compound & case & functional & remark & result \\
\hline
bare Cu(111) & tetrakis(dimethylamido)hafnium adsorbed on a full inhibitor layer of 1-hexyne (bound by BuCCH → C6H9* + ½ H2; 6.1 per nm²), 1.48 nm² cell & transition-state theory on optB88-vdW//r²SCAN+rVV10 & not checked against measurements; with estimated vibrations & log10 of the rate constant for non-dissociative desorption in s⁻¹ at 150 °C 12.7 \\
a-SiO2 surface covered with fluorine at 4.1 atoms/nm² & HfCl4 adsorbed, cell footprint 1.45 nm² & transition-state theory on rev-vdW-DF2//r²SCAN+rVV10 & not checked against measurements; one patch of a glass that a learned potential made; the slab has a lower form & log10 of the rate constant for non-dissociative desorption in s⁻¹ at 150 °C 12.4 \\
a-Si3N4 slab terminated by NH2 (4.3 nm⁻²) and NH (4.3 nm⁻²) & H2O adsorbed on a full inhibitor layer of pivalic acid (bound by tBuCOOH + NH2* → C5H9O2* + NH3; 3.4 per nm²), cell footprint 1.16 nm² & transition-state theory on ωB97M-V//r²SCAN+rVV10 & r2SCAN+rVV10 missed its lab check on layers' densities and losses; one patch of a glass that a learned potential made; the slab has a lower form & log10 of the rate constant for non-dissociative desorption in s⁻¹ at 150 °C 12.5 \\
clean tungsten (110) surface & HfCl4 adsorbed on a full inhibitor layer of 1-hexyne (bound by BuCCH → C6H9* + ½ H2; 5.4 per nm²), cell footprint 1.48 nm² & transition-state theory on optB88-vdW//r²SCAN+rVV10 & not checked against measurements; with estimated vibrations & log10 of the rate constant for non-dissociative desorption in s⁻¹ at 150 °C 11.1; log10 of the rate constant for non-dissociative desorption in s⁻¹ at 250 °C 12.2; log10 of the rate constant for non-dissociative desorption in s⁻¹ at 350 °C 12.8 \\
non-crystalline Al2O3 with 7.2 surface OH groups per square nanometer & MoF6 adsorbed on a full inhibitor layer of ethanol (bound by EtOH + OH* → C2H5O* + H2O; 5.4 per nm²), less one molecule per cell,, cell footprint 1.11 nm² & transition-state theory on rev-vdW-DF2//r²SCAN+rVV10 & not checked against measurements; one patch of a glass that a learned potential made; the slab has a lower form; with estimated vibrations & log10 of the rate constant for non-dissociative desorption in s⁻¹ at 250 °C 12.3 \\
clean ruthenium (0001) surface & methoxo(methyl)bis(methylcyclopentadienyl)hafnium adsorbed on a full inhibitor layer of acetic acid (bound by AcOH → C2H3O2* + ½ H2; 7.6 per nm²), cell footprint 1.57 nm² & transition-state theory on optB88-vdW//r²SCAN+rVV10 & not checked against measurements; with estimated vibrations & log10 of the rate constant for non-dissociative desorption in s⁻¹ at 150 °C 10.6; log10 of the rate constant for non-dissociative desorption in s⁻¹ at 250 °C 12.2 \\
clean TiN (100) facet & (benzene)(1,3-cyclohexadiene)ruthenium adsorbed on a full inhibitor layer of butanethiol (bound by BuSH → C4H9S* + ½ H2; 5.6 per nm²), cell footprint 1.78 nm² & transition-state theory on optB88-vdW//r²SCAN+rVV10 & not checked against measurements; its electronic state is in doubt; the reference layer relaxed to a lower form; with estimated vibrations & log10 of the rate constant for non-dissociative desorption in s⁻¹ at 150 °C 12.0 \\